Computed values

Crystal; Space group; Case; Method; Q_B(Rh, TS) from Bader charge analysis [e]; Transition-state rhodium magnetic moment [Bohr magnetons]; Saddle-point relaxation volume [Å³]; Shortest Rh-C interatomic distance at the saddle point [Å]; Shortest Rh-Zr interatomic distance at the saddle point [Å]
zirconium carbide (ZrC); Fm-3m; rhodium diffusion by exchange with a vacancy, replacing carbon, with a carbon-site vacancy as its partner; DFT-r2SCAN; -1.08; 0; 20.9; 2.06; 2.51